Calculated properties

Y-Zr-In compound Y2ZrIn2 (Immm) by DFT (r2SCAN) => density 6.056 g/cc, mean nearest-neighbor separation 3.040 Å, cell length a 4.466 Å, lattice constant b 6.643 Å, c-axis length 9.217 Å, average nearest-neighbor distance at the 4-coordinate Zr site 2.915 Å
Au2InGaO4 (Pnnm) by DFT (r2SCAN) => density 10.01 g/cc, mean nearest-neighbor separation 2.036 Å, cell length a 5.490 Å, lattice constant b 12.32 Å, c-axis length 3.151 Å, average nearest-neighbor distance at the 2-coordinate Au site 2.068 Å
Mn-Ga compound Mn5Ga (Cmmm) by DFT (PBEsol) => density 8.579 g/cc, mean nearest-neighbor separation 2.384 Å, cell length a 3.814 Å, lattice constant b 9.165 Å, c-axis length 3.814 Å, average nearest-neighbor distance at the 12-coordinate Ga site 2.571 Å
ordered PbGe0.25Sn0.75 (Cmm2) by DFT (r2SCAN) => density 7.079 g/cc, mean nearest-neighbor separation 2.806 Å, cell length a 9.320 Å, lattice constant b 9.419 Å, c-axis length 6.721 Å, average nearest-neighbor distance at the 4-coordinate Pb site 2.929 Å
Ti-W-Ni-Al compound TiWNiAl (F-43m) by DFT (r2SCAN) => density 9.313 g/cc, mean nearest-neighbor separation 2.639 Å, cell length a 6.094 Å, average nearest-neighbor distance at the 8-coordinate W site 2.639 Å
TiNbGeC (P-3m1) by DFT (r2SCAN) => density 6.755 g/cc, mean nearest-neighbor separation 2.304 Å, cell length a 3.154 Å, c-axis length 12.86 Å, average nearest-neighbor distance at the 12-coordinate Ge site 2.946 Å
ScGa2AlN4 (I-4) by DFT (PBEsol) => density 4.694 g/cc, mean nearest-neighbor separation 1.940 Å, cell length a 4.553 Å, c-axis length 9.127 Å, average nearest-neighbor distance at the 4-coordinate Ga site 1.964 Å
CsBaCO3F (P-6m2) by DFT (r2SCAN) => density 4.181 g/cc, mean nearest-neighbor separation 1.933 Å, cell length a 5.578 Å, c-axis length 5.147 Å, average nearest-neighbor distance at the 8-coordinate Ba site 2.749 Å
HgSn3S2Te2 (Cm) by DFT (PBEsol) => density 6.011 g/cc, mean nearest-neighbor separation 2.787 Å, cell length a 8.160 Å, lattice constant b 4.703 Å, c-axis length 12.90 Å, ∠(a, c) of the conventional cell 102.2 degrees
zinc cadmium indium sulfide (Zn2Cd3In2S8) (F222) by DFT (r2SCAN) => density 4.386 g/cc, mean nearest-neighbor separation 2.399 Å, cell length a 11.09 Å, lattice constant b 11.22 Å, c-axis length 11.61 Å, mean separation ⟨d⟩ between zinc and its 4 closest neighbors 2.362 Å
Ag5Zn (Pmmm) by DFT (r2SCAN) => density 9.979 g/cc, mean nearest-neighbor separation 2.823 Å, cell length a 2.892 Å, lattice constant b 4.028 Å, c-axis length 8.639 Å, average nearest-neighbor distance at the 12-coordinate Zn site 2.848 Å
galena (lead(II) sulfide), uniaxial [110] strain of +1.5% by r2SCAN+rVV10 => density 7.538 g/cc, mean nearest-neighbor separation 2.969 Å, shortest bond length from S to its first coordination sphere 2.969 Å, longest S–neighbour distance in the first coordination sphere 2.980 Å, average lateral strain -0.481 % [observed: unstrained PbS (Fm-3m): density = 7.5 g/cm³ (300 K)]
Y-Pd-Cd compound Y3PdCd2 (P4/mmm) by DFT (r2SCAN) => density 6.782 g/cc, mean nearest-neighbor separation 3.130 Å, cell length a 3.628 Å, c-axis length 11.12 Å, average nearest-neighbor distance at the 14-coordinate Cd site 3.410 Å
LuRh3B2 (P6/mmm) by DFT (r2SCAN) => density 10.87 g/cc, mean nearest-neighbor separation 2.342 Å, cell length a 5.352 Å, c-axis length 3.111 Å, average nearest-neighbor distance at the 20-coordinate Lu site 3.095 Å
Al2IBr (C2/m) by rVV10 => density 3.020 g/cc, mean nearest-neighbor separation 2.623 Å, cell length a 9.237 Å, lattice constant b 4.791 Å, c-axis length 13.46 Å, ∠(a, c) of the conventional cell 105.6 degrees
Ca-La-Au compound CaLaAu2 (Fm-3m) by DFT (r2SCAN) => density 9.428 g/cc, mean nearest-neighbor separation 3.200 Å, cell length a 7.390 Å, average nearest-neighbor distance at the 8-coordinate Au site 3.200 Å
Ni6Ga4AlSi (I4/mmm) by DFT (r2SCAN) => density 8.135 g/cc, mean nearest-neighbor separation 2.455 Å, cell length a 4.014 Å, c-axis length 17.39 Å, average nearest-neighbor distance at the 14-coordinate Si site 2.607 Å
strontium scandium gold oxide (Sr2ScAuO6) (Fm-3m) by DFT (r2SCAN) => density 6.587 g/cc, mean nearest-neighbor separation 2.151 Å, cell length a 8.028 Å, average nearest-neighbor distance at the 12-coordinate Sr site 2.839 Å
La6N2O2SeS3 (Cm) by DFT (r2SCAN) => density 5.382 g/cc, mean nearest-neighbor separation 2.514 Å, cell length a 16.05 Å, lattice constant b 4.102 Å, c-axis length 10.10 Å, ∠(a, c) of the conventional cell 97.68 degrees
PdInSb (P4/nmm) by DFT (r2SCAN) => density 8.347 g/cc, mean nearest-neighbor separation 2.809 Å, cell length a 4.603 Å, c-axis length 6.442 Å, average nearest-neighbor distance at the 8-coordinate Pd site 2.809 Å
sodium lutetium telluride (NaLuTe2) (R-3m) by DFT (r2SCAN) => density 6.137 g/cc, mean nearest-neighbor separation 3.088 Å, cell length a 4.351 Å, c-axis length 22.44 Å, average nearest-neighbor distance at the 6-coordinate Lu site 3.043 Å
Ba-Pt-Zn compound Ba2Pt2Zn (R-3m) by DFT (r2SCAN) => density 7.143 g/cc, mean nearest-neighbor separation 2.860 Å, cell length a 4.428 Å, c-axis length 29.99 Å, average nearest-neighbor distance at the 7-coordinate Pt site 2.821 Å
PbZn4SeTe4 (R3m) by hybrid DFT (HSE06) => density 5.731 g/cc, mean nearest-neighbor separation 2.652 Å, cell length a 4.313 Å, c-axis length 57.10 Å, average nearest-neighbor distance at the 4-coordinate Pb site 3.124 Å
lanthanum silicide (La2Si) (Cmcm) by DFT (r2SCAN) => density 5.463 g/cc, mean nearest-neighbor separation 3.108 Å, cell length a 4.448 Å, lattice constant b 12.46 Å, c-axis length 6.710 Å, mean first-shell distance at the La site 3.484 Å
MgCdZn2Te3Se (Cm) by DFT (r2SCAN) => density 5.090 g/cc, mean nearest-neighbor separation 2.592 Å, cell length a 8.752 Å, lattice constant b 8.697 Å, c-axis length 7.629 Å, ∠(a, c) of the conventional cell 125.0 degrees
zinc blende ZnSe (F-43m), +1% equibiaxial strain in (110) by DFT (r2SCAN) => density 5.208 g/cc, mean nearest-neighbor separation 2.459 Å, shortest bond length from Se to its first coordination sphere 2.459 Å, longest Se–neighbour distance in the first coordination sphere 2.468 Å, lattice strain perpendicular to the (110) planes -0.725 % [observed: unstrained ZnSe (F-43m): density = 5.265 g/cm³]
Ca4TeSBr2 (P2/m) by DFT (r2SCAN) => density 3.644 g/cc, mean nearest-neighbor separation 2.907 Å, cell length a 7.317 Å, lattice constant b 4.249 Å, c-axis length 7.465 Å, ∠(a, c) of the conventional cell 109.6 degrees
titanium platinum thallium antimonide (Ti2Pt2TlSb) (I-42d) by DFT (r2SCAN) => density 11.21 g/cc, mean nearest-neighbor separation 2.672 Å, cell length a 6.216 Å, c-axis length 12.46 Å, average nearest-neighbor distance at the 4-coordinate Tl site 2.746 Å
C40 niobium disilicide (P6422) by DFT (r2SCAN) => density 5.667 g/cc, mean nearest-neighbor separation 2.576 Å, cell length a 4.796 Å, c-axis length 6.578 Å, average nearest-neighbor distance at the 10-coordinate Nb site 2.707 Å [observed: density = 5.62 g/cm³, a = 4.795, c = 6.589 Å (CrSi2 type)]
MgCuInSn (P3m1) by DFT (r2SCAN) => density 6.073 g/cc, mean nearest-neighbor separation 2.645 Å, cell length a 4.412 Å, c-axis length 5.213 Å, average nearest-neighbor distance at the 8-coordinate Cu site 2.674 Å
titanium vanadium carbide (TiV2C) (Cmcm) by DFT (r2SCAN) => density 5.865 g/cc, mean nearest-neighbor separation 2.217 Å, cell length a 3.067 Å, lattice constant b 8.723 Å, c-axis length 6.848 Å, average nearest-neighbor distance at the 15-coordinate Ti site 2.734 Å
strontium nickel silicide (SrNi2Si) (R-3m) by DFT (r2SCAN) => density 5.296 g/cc, mean nearest-neighbor separation 2.495 Å, cell length a 4.009 Å, c-axis length 15.76 Å, average nearest-neighbor distance at the 6-coordinate Si site 2.339 Å